Calculated properties

We ran r2SCAN meta-GGA on InAlP2:C (P-4m2, [C] = 3.4×10²⁰ cm⁻³, 3.12% of In sites) (ordered alloy, neutral dopant supercell, cell not relaxed after doping (undoped r2SCAN lattice), m site, no spin-orbit) (remark: not checked against measurements; another form is close in energy, and other methods may prefer it) and found that its dopant-induced shift of the lowest split conduction-band-edge level in the minority spin channel is 0.012 eV, its spectral weight of the lowest component of the split conduction band minimum in the minority-spin channel is 53 %, its doping-induced shift of the second-lowest level of the split conduction band edge (minority spin) is 0.124 eV and its 2nd-lowest Ec sublevel spectral weight (minority spin) is 26 %.

We ran GGA-PBEsol on randomly distributed substitutional S on N sites in titanium nitride (TiN) (#225) (12.0 defects per 100 lattice sites, i.e. 24% of the N sublattice) and found that its ρ_calc is 5.15 g/cm^3 and its volume change relative to the perfect crystal with the same number of lattice sites (uncertainty at least 0.5 percentage points) is 14.4 %.

When a substitutional Al impurity at the Ti site in titanium silicide (TiSi2) (#63) (rich limits from the elemental reference phases or the onset of spontaneous vacancy formation, neglecting secondary compound phases) is calculated with r2SCAN meta-GGA (remark: not checked against measurements), the solution energy of Al under Ti-rich conditions, relative to bulk Al is 3.59 eV and the solution energy of Al under Si-rich conditions, relative to bulk Al is 2.18 eV.

When an ordered monolayer of the amine C10H6F17N (R-NH2 → RNH2*, R = 1H,1H,2H,2H-perfluorodecyl) on clean (001) surface of monoclinic ZrO2 (3.73 molecules/nm², 1 per cell) is calculated with r2SCAN+rVV10 on rev-vdW-DF2 geometries (remark: this kind of calculation missed its lab check; such changes were mostly too negative; the surface may rebuild to a lower form), the surface-dipole contribution to the work function change on coating (vacuum-level step, no band bending) is -1.41 eV.